Al(CH3)2Cl adsorbed on Al-terminated Al3Ti(110) precovered with 17.1 Al per nm², 1.4 nm² cell
functional: rev-vdW-DF2
remark: this method missed its lab check on clean surfaces; an adsorbate has partly split; an adsorbed state may be short-lived
change in adsorption energy from the clean surface (positive if weaker): 0.12 eV

CH3CH(CH3)OH_ad on the ruthenium (0001) facet already bearing Cp ligands at a surface density of 1.9 nm⁻², periodic surface cell of 1.59 square nanometres
functional: rev-vdW-DF2
remark: this method missed its lab check on clean surfaces; the clean surface's cell may differ in width
change in adsorption energy from the clean surface (positive if weaker): 0.20 eV

low quartz (SiO2), Cd-on-Si substitution, charge +1, spin 3/2, about C1 symmetry, nucleus: Si with 4 O at 1.59 to 1.67 Å, 4.01 Å from the atom with the most spin
functional: r²SCAN on HSE06 geometries
remark: a lower, rearranged state exists
net spin on the atom (in its Voronoi cell): -0.007 electrons

bare Mo(110), C atom (bonded to H, 2 C and Ru; one of 4 alike) of intact adsorbed (2,4-dimethylpentadienyl)(ethylcyclopentadienyl)ruthenium, coverage 0.89 per nm²
functional: r²SCAN ΔSCF on r²SCAN+rVV10 geometries
remark: not checked against measurements; partly dissociated, with a bond stretched by over 18%
initial-state part of the C 1s shift (relative to C bonded to H, 2 C and Ru in gaseous Ru(EtCp)(dmpd), a mean over 4 such atoms, after adding the adsorbate-free surface's work function): 1.50 eV

Si0.5Ge0.5(100), with OH on each dimer's Si and H on its Ge, on alternate sides of the row, band of the Si-O stretch of OH bonded to Si (mixed with the bend of OH bonded to Si; motion of the slab's own bonds; the lower in wavenumber of 2 such; 2 modes per cell) at the reacting site before the step O-H* + Hf(NMe2)4 → O-Hf(NMe2)3* + HNMe2, 1.2 nm² cell
functional: GGA-PBEsol
remark: one random arrangement of the alloy
mean length of the stretching bonds: 1.670 Å

cubic Sc2O3 (space group Ia-3, #206), Pt-on-Sc substitution, at the 24d position, 6 × O at ⟨d⟩ = 2.12 Å, all Δμ = 0 relative to the elements
functional: r²SCAN with HSE06 band edges
remark: not checked against measurements
formation energy with Fermi level in mid gap: 9.59 eV
most stable charge with Fermi level in mid gap: 0.00 e

zinc-blende GaSb (space group F-43m, #216), Fe-on-Ga substitution, charge state -1, 4 unpaired electrons, free-carrier scattering neglected, defect concentration 1 × 10²⁰ cm⁻³
functional: r²SCAN + T-matrix and Boltzmann transport
remark: this method missed its lab check on dopants that give free carriers; the defect's scattering is probably a little low; leaves out scattering by the defect's spin or reorientation
lattice thermal conductivity at 200 K: 33.4 W/(m K)
lattice thermal conductivity at 400 K: 18.3 W/(m K)
lattice thermal conductivity at 600 K: 12.3 W/(m K)

CCH2CHCCCHCHC(a) → CCHCHCCCHCHC(a) + H(a) on the Ir(100) facet
functional: r²SCAN+rVV10//rev-vdW-DF2
remark: the same calculation in rev-vdW-DF2 missed its lab check
activation barrier from the adsorbed reactant: 0.78 eV

YAl3N4 (space group Cm, #8), vanadium-on-Y substitution, ordered phase of the alloy
functional: r²SCAN with HSE06 band edges
remark: such peaks were too low in GaN; this method missed its lab check on levels
emission peak if radiative (electron capture at charge +2): 1.45 eV

wet-chemical oxidation of the Ge-H bond of GeH3-H by H2O2 with added NH3 in aqueous solution, 3 extra explicit H2O, preassociated etchant at 1 mol/L, concerted oxidation
functional: DLPNO-CCSD(T)/CBS//B3LYP-D4 plus ωB97M-V/SMD solvation
remark: this method missed its lab check; the change with temperature is unreliable; B3LYP-D4 and ωB97M-V disagree, so the saddle may be misplaced; ωB97M-V's barriers for Ge and SiGe are far above those from measured etch rates
log10 of the Eyring rate per bond in s⁻¹ (80 °C, 1 mol/L of preassociated etchant): -9.3

ferroelectric orthorhombic HfO2, complex of a C-on-O substitution and a Sr-on-Hf substitution, global-minimum configuration found for each charge state
functional: DD-r²SCAN
remark: not checked against measurements
relaxation volume (charge -1, Fermi level at the valence band top): 16.6 Å³
relaxation volume (charge -1, Fermi level at the conduction band bottom): 14.8 Å³

wurtzite GaN, complex of an In-on-Ga substitution and a Mn-on-Ga substitution, charge +1, spin 3/2, about C1 symmetry, nucleus: Ga with 4 N at 1.93 to 2.01 Å, 3.18 Å from the atom with the most spin
functional: DD-PBE0 on HSE06 geometries
quadrupole coupling eQVzz/h of ⁶⁹Ga: 17.6 MHz
net spin on the atom (in its Voronoi cell): 0.007 electrons

gas-phase ligand transfer Ru(CH2CHCH2)2(1,5-cod) + Al(CH3)3 → Ru(CH2CHCH2)(CH3)(1,5-cod) + Al(CH2CHCH2)(CH3)2, cod: 1,5-cyclooctadiene
functional: ωB97M-V//ωB97X-D3(BJ)
remark: not checked against measurements; part of the path wasn't followed, so the barrier may be higher
transition-state enthalpy at 298 K (relative to the separated reactants, singlet path, step 1 of 2): 97.8 kJ/mol

nitrogen substituting for oxygen near the interface of amorphous Al2O3 on amorphous InGaZn4O7, 2.3 Å into the amorphous Al2O3 from interface 1, at a site bonded to 4 Al, Fermi level at the VBM of amorphous InGaZn4O7, against N2 molecules and O2 molecules
functional: HISS
remark: one site in one model; includes a wider rearrangement of the stack; not converged with the cell's size; its depth differs with its charge; not checked against measurements
formation energy (charge +2): 1.28 eV

In-Zn-O in the amorphous phase (In:Zn at. ratio 2:1), O atom (bonded to 2 In and 2 Zn at 1.91 to 2.26 Å), pristine structure from quench run 5
functional: r²SCAN with semicore states
remark: such values missed their lab check; a learned potential made the glass
quadrupole coupling C_Q of ¹⁷O: -2.00 MHz

reaction H2* → 2 H* on Si-terminated PtSi(011) (axes b < a < c) precovered with 5.1 H per nm², periodic surface cell of 1.58 square nanometres
functional: optB88-vdW//rev-vdW-DF2
remark: the same calculation in rev-vdW-DF2 missed its lab check on clean surfaces' barriers
activation barrier from the adsorbed reactant: 0.84 eV
reverse activation barrier from the separately adsorbed products: 0.58 eV
energy of the transition state relative to the gas-phase reactant: 0.77 eV
energy of the transition state less that on the clean surface, both relative to the gas: 0.34 eV